DFT results

Calculations on a surface Hf atom (bonded to 4 F and 4 O; 2.3 Å below the adsorbate-free surface's top heavy atom) beside intact adsorbed BF3 on fluorinated monoclinic HfO2(-111), with 18.3 F per nm² (coverage 0.76 per nm²) with r²SCAN ΔSCF on r²SCAN+rVV10 geometries (remark: its lab check passed, but had no case like this; the surface is metastable, as it has a lower form; a bond of the surface opens; less sure for a transition metal in a compound) yield a XPS chemical shift of Hf 4f7/2 from the substrate component of 1.33 eV, an initial-state term of ΔEB(Hf 4f7/2) relative to the substrate line of 1.08 eV and a final-state contribution to the Hf 4f7/2 core-level shift relative to the substrate peak of 0.25 eV.